Calculated properties

Within r²SCAN, the Y3SiS2(001) surface [No. 71] (terminated by YS over YSi) is found to have an outward displacement of the outermost Y atoms relative to the slab centre of -0.17 Å and an outward displacement of the outermost S atoms relative to the slab centre of 0.00 Å.
Within r²SCAN, the Co4SnS8(110) surface [No. 216] (terminated by half a layer of S over Co, half a layer of S and Co2SnS4) is found to have an outward displacement of the outermost S atoms relative to the slab centre of -0.04 Å.
Within r²SCAN, the ZrTi2O6(010) surface [No. 8] (terminated by ZrTi2O6 over ZrTi2O6) is found to have an outward displacement of the outermost Ti atoms relative to the slab centre of -0.08 Å and an outward displacement of the outermost Zr atoms relative to the slab centre of -0.35 Å.
The (001) surface of La6SiSe3S2 [C2/m] (ending in half a plane of Se over La, S, La, Se and La) was studied in r²SCAN+rVV10, where its outward displacement of the outermost Se atoms relative to the slab centre equals 0.04 Å.